First-principles data

| Formula | Method | Interfacial energy [J m⁻²] |
|---|---|---|
| Si(110) contacted by YZn | r2SCAN | -0.21 |
| ErSi on Si(110), with segregated Ba | r2SCAN | 0.82 |
| InAs(100) contacted by In | r2SCAN | 0.43 |
| Si(110) contacted by BaGe$_{6}$ | r2SCAN | 0.41 |